Computed values

At the SCAN+rVV10 level, the (001) surface of Ba2InTe4 in P21/m (9.3 Å film) (remark: doubtful: it includes the strain energy of another functional's geometry) shows a surface formation energy of 0.36 J/m^2.
According to HSE12s, the (100) surface plane of Mg₅Se₄Te in I4̄m2, tetragonal (8.6 Å thick layer) has an electron affinity of 3.19 eV.